Simulation summary

glassy GeS₂, reaction Ge-S + H2 → Ge-H + H-S of one molecule with one Ge-S bond, representative scissile bond of 2.22 Å, attacked Ge center 4-fold coordinated by S, departing S 2-fold by Ge with a bond angle of 106°
functional: rev-vdW-DF2 on r²SCAN+rVV10 geometries
remark: not checked against measurements; a learned potential made the glass
energy of the molecule beside the bond before it reacts (relative to the free gas and the empty glass): -0.08 eV

glassy GeO₂, reaction Ge-O + CH3OH → Ge-OCH3 + H-O of one molecule with one Ge-O bond, for one 1.77 Å Ge–O bond chosen for its low-energy transition state, attacked Ge coordinated by 4 O, leaving O by 2 Ge, Ge–O–Ge angle 124°
functional: r²SCAN+rVV10
remark: not checked against measurements; a learned potential made the glass; other bonds change too
energy of the molecule beside the bond before it reacts (relative to the free gas and the empty glass): -1.05 eV

glassy Nb₂O₅, reaction Nb-O + H2S → Nb-SH + H-O of one molecule with one Nb-O bond, for one 1.83 Å Nb–O bond selected for low product energy, attacked Nb coordinated by 5 O, leaving O by 2 Nb, Nb–O–Nb angle 109°
functional: r²SCAN+rVV10
remark: not checked against measurements; a learned potential made the glass; the search is unsure in glasses with a metal
energy of the molecule beside the bond before it reacts (relative to the free gas and the empty glass): -0.25 eV

amorphous hydrogenated carbon (a-C:H) containing 36 at.% hydrogen (C₉₆H₅₄ model), reaction C=C + HBr → C(Br)-CH of one molecule with one C=C bond, at one 1.34 Å bond picked for a low transition state, with the attacked C bonded to 3 C, and the double bond's other C to 1 H and 2 C at angles of 119° and 126° to the bond
functional: PBE0-D3(BJ) on r²SCAN+rVV10 geometries
remark: not checked against measurements; the glass is a bond-switching model
energy of the molecule beside the bond before it reacts (relative to the free gas and the empty glass): -0.13 eV

porous OSG (SiCOH) with CH3/Si = 2/3 (Si₂₇C₁₈O₄₅H₅₄ cell), reaction Si-O + CH3OH → Si-OCH3 + H-O of one molecule with one Si-O bond, for one 1.61 Å Si–O bond chosen for its low-energy transition state, attacked Si coordinated by 4 O, leaving O by 2 Si, Si–O–Si angle 148°
functional: PBE0-D3(BJ) on r²SCAN+rVV10 geometries
remark: not checked against measurements; the glass is a bond-switching model
energy of the molecule beside the bond before it reacts (relative to the free gas and the empty glass): -0.27 eV

borophosphosilicate glass with a 3:2:14 molar ratio of boron to phosphorus to silicon (model composition Si₂₈B₆P₄O₇₅), reaction P-O + H2S → P-SH + H-O of one molecule with one P-O bond, for cleavage of one typical 1.57 Å bond between the P under attack (bound to 4 O) and the departing O (bound to 1 P and 1 Si, bond angle 123°)
functional: r²SCAN+rVV10
remark: not checked against measurements; the glass is a bond-switching model
energy of the molecule beside the bond before it reacts (relative to the free gas and the empty glass): -0.33 eV

glassy Y₂O₃, reaction Y-O + H2 → Y-H + H-O of one molecule with one Y-O bond, single reaction site picked for a low TS: breaking bond 2.29 Å, first shell of attacked Y 6 O, first shell of leaving O 3 Y, angles to the bond at leaving atom 104° and 151°
functional: r²SCAN on r²SCAN+rVV10 geometries
remark: not checked against measurements; a learned potential made the glass; the search is unsure in glasses with a metal
energy of the molecule beside the bond before it reacts (relative to the free gas and the empty glass): 0.34 eV

glassy ZnSnO₃, reaction Sn-O + H2 → Sn-H + H-O of one molecule with one Sn-O bond, local environment of one typical 2.09 Å bond: 6 O around the attacked Sn, 2 Sn and 1 Zn around the leaving O, whose remaining bonds make 98° and 108° with that bond
functional: r²SCAN+rVV10
remark: not checked against measurements; a learned potential made the glass; the search is unsure in glasses with a metal
energy of the molecule beside the bond before it reacts (relative to the free gas and the empty glass): 0.79 eV

glassy In₂O₃, reaction In-O + H2 → In-H + H-O of one molecule with one In-O bond, one representative bond of length 2.24 Å between the attacked In (bound to 6 O) and the departing O (bound to 4 In, at 97°, 99° and 111° to the bond)
functional: rev-vdW-DF2 on r²SCAN+rVV10 geometries
remark: not checked against measurements; a learned potential made the glass; the search is unsure in glasses with a metal
energy of the molecule beside the bond before it reacts (relative to the free gas and the empty glass): 1.41 eV

amorphous SrTiO3, reaction Ti-O + NH3 → Ti-NH2 + H-O of one molecule with one Ti-O bond, at one 1.83 Å bond picked as typical, with the attacked Ti bonded to 5 O, and the leaving O to 2 Ti and 2 Sr at angles of 90°, 94° and 129° to the bond
functional: PBE0-D3(BJ) on r²SCAN+rVV10 geometries
remark: not checked against measurements; a learned potential made the glass; other bonds change too; the search is unsure in glasses with a metal
energy of the molecule beside the bond before it reacts (relative to the free gas and the empty glass): 0.53 eV

glassy Ta₃N₅, reaction Ta-N + HBr → Ta-Br + H-N of one molecule with one Ta-N bond, one representative bond of length 2.12 Å between the attacked Ta (bound to 6 N) and the departing N (bound to 4 Ta, at 88°, 99° and 171° to the bond)
functional: rev-vdW-DF2 on r²SCAN+rVV10 geometries
remark: not checked against measurements; a learned potential made the glass; other bonds change too; the search is unsure in glasses with a metal
energy of the molecule beside the bond before it reacts (relative to the free gas and the empty glass): 3.78 eV

non-crystalline SiC hydrogenated to 42 at.% H (cell formula Si₄₀C₄₄H₆₀), reaction Si-C + CH3OH → Si-OCH3 + H-C of one molecule with one Si-C bond, at one 1.89 Å Si–C bond chosen for a low-energy product, with the attacked Si bonded to 4 C and the leaving C bonded to 1 H and 3 Si at 84°, 113° and 116° to the bond
functional: r²SCAN on r²SCAN+rVV10 geometries
remark: not checked against measurements; the glass is a bond-switching model
energy of the molecule beside the bond before it reacts (relative to the free gas and the empty glass): 0.39 eV

amorphous SiOₓ with x = 1.5 (modelled as Si44O66), reaction Si-O + NH3 → Si-NH2 + H-O of one molecule with one Si-O bond, at one 1.62 Å bond picked as typical, with the attacked Si bonded to 3 O and 1 Si, and the leaving O to 2 Si at an angle of 150° to the bond
functional: r²SCAN on r²SCAN+rVV10 geometries
remark: not checked against measurements; the glass is a bond-switching model
energy of the molecule beside the bond before it reacts (relative to the free gas and the empty glass): -0.30 eV

amorphous TiSi2O6, reaction Ti-O + NH3 → Ti-NH2 + H-O of one molecule with one Ti-O bond, at one 1.82 Å bond picked for a low transition state, with the attacked Ti bonded to 4 O, and the leaving O to 2 Ti at an angle of 131° to the bond
functional: PBE0-D3(BJ) on r²SCAN+rVV10 geometries
remark: not checked against measurements; a learned potential made the glass; the search is unsure in glasses with a metal
energy of the molecule beside the bond before it reacts (relative to the free gas and the empty glass): -0.88 eV

glassy As₂Se₃, reaction Se-Se + H2O → Se-OH + H-Se of one molecule with one Se-Se bond, one 2.36 Å Se–Se bond picked for a low transition state, attacked Se bonded to 1 Se and 1 As, leaving Se bonded to 1 Se and 1 As at 99° to the bond
functional: PBE0-D3(BJ) on r²SCAN+rVV10 geometries
remark: not checked against measurements; a learned potential made the glass
energy of the molecule beside the bond before it reacts (relative to the free gas and the empty glass): -0.19 eV

glassy GeSe, reaction Ge-Se + H2 → Ge-H + H-Se of one molecule with one Ge-Se bond, single bond of length 2.48 Å chosen for a low saddle-point energy, nearest neighbours 2 Se and 2 Ge for the attacked Ge and 2 Ge for the leaving Se, angle at the latter 86°
functional: r²SCAN+rVV10
remark: not checked against measurements; a learned potential made the glass
energy of the molecule beside the bond before it reacts (relative to the free gas and the empty glass): 0.02 eV